formula & space group & method & lowest optical phonon at the zone centre (negative if imaginary) [cm⁻¹] & mean electronic relative permittivity & long-wavelength refractive index (mean over directions) \\
\hline
Na2CdSTe & P3m1 & DFT-PBEsol & 76.10 & 6.158 & 2.482 \\